{"compound": "(0001) face of hexagonal-phase La2O3 after hydroxylation, with OH at an areal density of 10.0 nm⁻²", "system": "C atom (in C6H17HfN2O; bonded to 3 H and N; one of 2 alike) of the adsorbed product of the step O-Hf(NEtMe)3* + H2O → O-Hf(NEtMe)2(OH)* + HNEtMe (earlier: Hf(NEtMe)4 binds at O-H and loses NEtMe as HNEtMe), adsorbed at an areal density of 0.83/nm²", "method": "r²SCAN ΔSCF on r²SCAN+rVV10 geometries", "remark": "not checked against measurements; one of several forms of this termination; the surface is metastable, as it has a lower form; the product may have lower forms", "ΔEIS(C 1s) relative to C bonded to 3 H and N in gaseous Hf(NEtMe)4, averaged over 4 such atoms [eV]": -0.72}
{"compound": "adsorbate-free Cu (111) facet", "system": "C atom (bonded to 3 H and O; one of 4 alike) of intact adsorbed Sn(OMe)4, adsorbed at an areal density of 1.14/nm²", "method": "r²SCAN ΔSCF on r²SCAN+rVV10 geometries", "remark": "not checked against measurements; partly dissociated, with a bond stretched by over 18%", "initial-state part of the C 1s shift (relative to C bonded to 3 H and O in gaseous Sn(OMe)4, after adding the adsorbate-free surface's work function) [eV]": 0.50}